Calculated properties

At the rev-vdW-DF2//r²SCAN+rVV10 level, the reaction Ru(cymene)(chd·H)* + H2 → RuH(cymene)(chd·H)* + H* (with that H on an atom that held the fragment) on β-Si3N4(0001) with 6.0 OH and 6.0 NH per nm², carrying the product of O-H* + Ru(cymene)(chd) → O-Ru(cymene)(chd·H)* (1.50 nm² cell) (remark: not checked against measurements; a product has no bond to the surface, and might desorb; other bonds change too; the slab has a lower form) shows a ΔE$_r$ for forming the adsorbed products from the non-interacting reactants, with the surface annealed of -0.41 eV.